Simulation summary

Calculations on aqueous [Bi(CH3N5)(OH)2(H2O)3]⁺ (distorted octahedral, singlet, ligand bound by 1 ring N, protonated at ring N; ligand, in any protonation state: 5-aminotetrazolate) with ωB97M-V/SMD//B3LYP-D4 with no outer waters yield an intrinsic atomic orbital partial charge on bismuth of 1.71 e, an intrinsic atomic orbital charge on the 5-aminotetrazolate ligand of 0.20 e, an average net charge per water ligand from IAO population analysis of 0.07 e, an average OH ligand charge (IAO) of -0.56 e and a charge of the most positive hydrogen atom in the intrinsic atomic orbital basis of 0.428 e.
With ωB97M-V/SMD//B3LYP-D4 with no outer waters, we obtain for [Bi(C₂H₇O₇P₂)(H₂O)₇]²⁺ dissolved in water (dodecahedral, singlet, ligand bound by 1 phosphoryl O, protonated at alcohol O and phosphoryl O ×3; ligand, in any protonation state: 1-hydroxyethane-1,1-diphosphonate) an intrinsic atomic orbital partial charge on bismuth of 1.83 e, an intrinsic atomic orbital charge on the 1-hydroxyethane-1,1-diphosphonate ligand of -0.56 e, an average net charge per water ligand from IAO population analysis of 0.10 e and a charge of the most positive hydrogen atom in the intrinsic atomic orbital basis of 0.449 e.